crystal, symmetry, system, theory, remark, result, expt.
Ge6Si, C2/m, "(100) surface, 16.3 Å film, hydrogen-capped", LDA, -, IP 4.23 eV, -
(001) PdNi5Al6 surface, C2/m, 6.1 Å film, BLYP, -, N(E) within ~0.2 eV of EF 0.560 states/eV per atom, -
In2Ga4P3Sb3, Pmm2, "neutral Ga-on-Sb antisite (Ga_Sb) (site 2 of 2), 24-atom cell, from the pure elements", r2SCAN, -, ΔEf 0.99 eV, -
Ni2GeSi, Pmc21, "(010) surface, 5.6 Å film", r2SCAN, -, WF 4.46 eV, -
Y5Si3, P63/mcm, -, optB88-vdW, -, N(E) within ~0.4 eV of EF 0.664 states/eV per atom, -
La3FeO6, R3, "La-site Bi (Bi_La) (site 1 of 3), 1 in 12", PBEsol, -, a 5.916 Å; length of lattice vector c 14.54 Å; mean dopant–neighbour distance over the 6 closest atoms 2.353 Å; relative change in volume per atom -0.414 %, -
SrTaNO2, C2/m, "neutral Ta-site vacancy (V_Ta) (site 2 of 3), 40-atom cell", HSE06, doubtful, calculated largest eigenvalue gap in the neighborhood of the Fermi level 0.484 eV; total magnetization of the cell 5 μB, "undoped SrTaNO2 (perovskite, I4/mcm): optical gap 2.1 eV (powder, from absorption onset wavelength, diffuse reflectance)"
GeSn3Si2N8, Pm, -, r2SCAN, doubtful: it includes the strain energy of another functional's geometry, E_f -0.25 eV/atom, -
GeSSe, P2/m, "free-standing 2D crystal, 1 layer", PBEsol, -, N(E) within ~0.2 eV of EF 0.166 states/eV per atom, -
TaNb3AsP3, Cm, -, r2SCAN+D3(BJ)-ATM, -, N(E) within ~0.4 eV of EF 0.208 states/eV per atom, -
InGaO3, R3m, -, PBE, -, shear modulus (VRH average) 70.88 GPa; E_Hill 186.4 GPa; second-order elastic constant C11 261.3 GPa; second-order elastic constant C12 140.5 GPa; second-order elastic constant C13 112.4 GPa; second-order elastic constant C33 260.4 GPa, -
CdZn2Se3, P3m1, -, LDA, -, E_f -0.61 eV/atom, -